formula, case, method, remark, ΔBE(Ga 2p3/2) vs. the substrate peak [eV]
a-InGaZnO4 functionalized with OH at 6.9 groups/nm², "surface Ga atom (bonded to 3 O, and to Cl of the adsorbate; 1.3 Å below the adsorbate-free surface's top heavy atom) beside reacted Si2Cl6 (split into Cl5Si2 (on O) and Cl (on Ga)), surface coverage 0.86 nm⁻²", HSE06 ΔSCF on r2SCAN+rVV10 geometries, "its lab check passed, but had no case like this; one small patch, and a learned potential made the glass; the surface is metastable, as it has a lower form; other products may be lower", 0.76